Q: What does r2SCAN-D4/SMD//B3LYP-D4 with no outer waters and a literature proton hydration energy give for the aqueous half-reaction [Ce(C2H6O7P2)(H2O)7]²⁺ + e⁻ ⇌ [Ce(C2H6O7P2)(H2O)6]⁺ + H2O (ligand, in any protonation state: 1-hydroxyethane-1,1-diphosphonate) (remark: the same calculation in ωB97M-V/SMD missed its lab check; the method's mean absolute error on like measurements is 0.26 V; Ce's f orbital was held fixed, which can move it by several kJ/mol)?
A: The standard reduction potential vs SHE is 0.98 V.

Task: estimate the r2SCAN-D4/SMD//B3LYP-D4 with no outer waters and a literature proton hydration energy result for the aqueous half-reaction [Ni(H2O2)(O2)(H2O)4]⁺ + e⁻ ⇌ [Ni(HO2)2(H2O)4] (ligand, in any protonation state: peroxide) (remark: the same calculation in ωB97M-V/SMD missed its lab check; the method's mean absolute error on like measurements is 0.26 V; a ligand is largely a radical, so the oxidation state is only formal).
Answer: standard reduction potential vs SHE 0.07 V

Task: estimate the PBE0-D3(BJ)/SMD//B3LYP-D4 with no outer waters and a literature proton hydration energy result for the [Cu(C2H3O3)(H2O)4]⁺ + e⁻ ⇌ [Cu(C2H3O3)(H2O)] + 3 H2O couple in water (ligand, in any protonation state: glycolate) (remark: the same calculation in ωB97M-V/SMD missed its lab check; the method's mean absolute error on like measurements is 0.38 V).
Answer: standard reduction potential vs SHE 0.38 V

Q: What does ωB97M-V/SMD//B3LYP-D4 with 12 explicit outer waters give for the aqueous half-reaction [Cu(HO2)(H2O2)(O2)(H2O)] + H2O + e⁻ ⇌ [Cu(HO2)3(H2O)2]⁻ (ligand, in any protonation state: peroxide) (remark: the method's mean absolute error on like measurements is 0.19 V; a ligand is largely a radical, so the oxidation state is only formal; a species may have a lower form; a species often fell apart among outer waters)?
A: The standard reduction potential vs SHE is 1.01 V.

Q: What does r2SCAN-D4/SMD//B3LYP-D4 with 12 explicit outer waters give for the aqueous half-reaction [VOF2(H2O)3] + H⁺ + e⁻ ⇌ [VF2(OH)(H2O)3] (remark: the method's mean absolute error on like measurements is 0.30 V)?
A: The standard reduction potential vs SHE is 0.13 V.

Task: estimate the PBE0-D3(BJ)/SMD//B3LYP-D4 with 12 explicit outer waters result for the aqueous [Cu(CH5N)(H2O)5]²⁺/[Cu(CH5N)(H2O)3]⁺ couple with release of 2 H2O (ligand, in any protonation state: methylamine) (remark: the method's mean absolute error on like measurements is 0.19 V).
Answer: standard reduction potential vs SHE 0.28 V

Task: estimate the r2SCAN-D4/SMD//B3LYP-D4 with 12 explicit outer waters result for the aqueous half-reaction [Fe(C3H4N2)(H2O)5]³⁺ + e⁻ ⇌ [Fe(C3H4N2)(H2O)5]²⁺ (ligand, in any protonation state: pyrazole) (remark: the method's mean absolute error on like measurements is 0.30 V).
Answer: standard reduction potential vs SHE 0.43 V